Computed values

Compound, Symmetry, Case, Method, Remark, Surface energy [J/m2], experimental value
zinc-blende CdO, -, "(110)-oriented surface, slab thickness = 5.4 Å", PET-OMAD-S (machine-learned potential), -, 0.9, "CdO (Fm-3m): mean surface energy 0.5 J/m² (rough surface enthalpy from heat of dissolution of powder, heat of solution calorimetry)"
CuCo, P-6m2, "(11-20)-oriented surface, slab thickness = 8.6 Å", PBE, doubtful: it includes the strain energy of another functional's geometry, 2.3, -